DFT results

Within DFT-HSE06, Ga6Ba5O14 in P2_1/c is found to have a computed smallest valence-to-conduction band separation at the same k-point of 4.75 eV. zincblende MgS was studied in HSEsol, where its computed smallest valence-to-conduction band separation at the same k-point equals 4.45 eV, its crystal density equals 2.09 g cm⁻³ and its energy relative to the most stable decomposition products equals 64 meV per atom. As measured, MgS (cubic, Fm-3m) has a density of 2.68 g/cm³ (theoretical density). Within DFT-HSE06, CdMgTeS in P3m1 is found to have a computed smallest valence-to-conduction band separation at the same k-point of 1.67 eV. Within r2SCAN+rVV10, BiTeO4 in Cc is found to have a computed smallest valence-to-conduction band separation at the same k-point of 3.13 eV. Mo3Zn2Ag2O12 in P1 was studied in DFT-HSE06, where its computed smallest valence-to-conduction band separation at the same k-point equals 3.90 eV, its computed SOC-corrected band gap equals 3.83 eV, its crystal density equals 4.92 g cm⁻³ and its energy relative to the most stable decomposition products equals 0 meV per atom. Within DFT-HSE06, Ga3Cu3SiTe8 in P-4 is found to have a computed smallest valence-to-conduction band separation at the same k-point of 1.70 eV, a crystal density of 5.61 g cm⁻³ and an energy relative to the most stable decomposition products of 8 meV per atom. Within DFT-HSE06, kagome-staircase V2Mn3O8 is found to have a computed smallest valence-to-conduction band separation at the same k-point of 3.07 eV. CuPrSrSe3 in Pnma was studied in DFT-HSE06 (remark: 4f levels left out), where its computed smallest valence-to-conduction band separation at the same k-point equals 1.79 eV.